Simulation summary

At the HSE06 level, cesium yttrium magnesium telluride (CsYMgTe3) (#63) shows a calculated direct gap Eg^dir of 2.52 eV and a calculated Eg^SOC of 2.13 eV.
At the r2SCAN+rVV10 level, a neutral Te vacancy in LiY2AgTe4 (P21) shows a net moment change per monovacancy (ΔM_vac) of 0.00 μ_B.
According to r2SCAN, the (130) surface of Hf3Ni2Si3 (Cmcm) (no spin) has a γ_surf of 2.10 J/m².
According to r2SCAN, CsNaSi6As6 (P21/m) has a mass density of 3.32 g/cm3 and a cohesion energy of 3.67 eV per atom.
According to HSEsol, Zn30OTe24S5 (#5) has a mass density of 5.62 g/cm3 and an E_compound − E_competing phases of 50 meV atom⁻¹.
At the r2SCAN level, SrLaGaSnO6 (#4) shows a bulk modulus K of 171 GPa.
According to r2SCAN+U, scaled to measurement, NiAs-type magnesium selenide has a Mn²⁺ emission energy (r2SCAN+U) of 1.85 eV.
At the r2SCAN level, lutetium hafnium carbide (Lu4Hf2C5) (#12) shows a bulk modulus K of 129 GPa.
At the r2SCAN level, CdAl2GeAs4 (#121) shows a mass density of 4.67 g/cm3 and a cohesion energy of 3.33 eV per atom.
At the r2SCAN level, Li2HgAl2S5 (Cm) shows a G-modulus of 21 GPa and an elastic modulus of 56 GPa.
According to r2SCAN+D4, CuC2NH2Br (P-1) has a formation energy per atom of -0.10 eV per atom.
At the r2SCAN level, CaNdAlO4 (Pnma) (remark: 4f moments left out) shows a magnetic moment of 0.00 Bohr magnetons per atom.